We ran r2SCAN on the Si 2p core level of Ti5Si4 [Pnma] (reference: silicon, in space group 227) and found that its Fermi-referenced E_B is 98.13 eV, its XPS chemical shift is -0.66 eV, its initial-state contribution to the core-level shift is -0.36 eV and its relaxation contribution to the binding energy shift is -0.30 eV. We ran HSE06 on the XPS Sr 3d5/2 signal of CrB-type SrGe and found that its Fermi-referenced E_B is 132.41 eV. When the XPS Cu 2p signal of C11b Hf2Cu (reference: copper, in space group 225) is calculated with r2SCAN, the Fermi-referenced E_B is 933.23 eV, the XPS chemical shift is 0.53 eV, the initial-state contribution to the core-level shift is 0.75 eV and the relaxation contribution to the binding energy shift is -0.22 eV. When the Cu 2p core level of YCuSb2 [P4/nmm] (reference: copper, in space group 225) is calculated with r2SCAN, the Fermi-referenced E_B is 933.18 eV, the XPS chemical shift is 0.48 eV, the initial-state contribution to the core-level shift is 0.12 eV and the relaxation contribution to the binding energy shift is 0.36 eV. We ran r2SCAN on the Ni 2p core level of NiTa3S6 [P6322] (reference: NiAl, in space group 221) and found that its Fermi-referenced E_B is 852.14 eV, its XPS chemical shift is -0.66 eV, its initial-state contribution to the core-level shift is 0.46 eV and its relaxation contribution to the binding energy shift is -1.12 eV. When the XPS Ge 3d signal of orthorhombic NiGe (reference: germanium, in space group 227) is calculated with r2SCAN, the Fermi-referenced E_B is 28.98 eV, the XPS chemical shift is -0.38 eV, the initial-state contribution to the core-level shift is -0.03 eV and the relaxation contribution to the binding energy shift is -0.35 eV. When the XPS Ba 3d5/2 signal of BaPdSn3 [I4mm] is calculated with HSE06, the Fermi-referenced E_B is 776.01 eV. We ran r2SCAN on the Co 2p core level of Co2Al5 [P63/mmc] (reference: CoTe2, in space group 164) and found that its Fermi-referenced E_B is 778.28 eV, its XPS chemical shift is 0.22 eV, its initial-state contribution to the core-level shift is 0.19 eV and its relaxation contribution to the binding energy shift is 0.03 eV. When the Mg 2p3/2 core level of Y3MgO [Pm-3m] is calculated with HSE06, the Fermi-referenced E_B is 48.58 eV. When the XPS Cr 2p signal of CrRh2Te4 [C2/m] (reference: chromium, in space group 229) is calculated with r2SCAN, the Fermi-referenced E_B is 573.12 eV, the XPS chemical shift is -1.14 eV, the initial-state contribution to the core-level shift is -1.39 eV and the relaxation contribution to the binding energy shift is 0.25 eV. We ran r2SCAN on the B 1s core level of YCrB4 [Pbam] (reference: ZrB2, in space group 191) and found that its Fermi-referenced E_B is 187.24 eV, its XPS chemical shift is -0.66 eV, its initial-state contribution to the core-level shift is -0.70 eV and its relaxation contribution to the binding energy shift is 0.04 eV. We ran HSE06 on the XPS Zr 3d5/2 signal of Zr3AlN [Cmcm] and found that its Fermi-referenced E_B is 177.92 eV.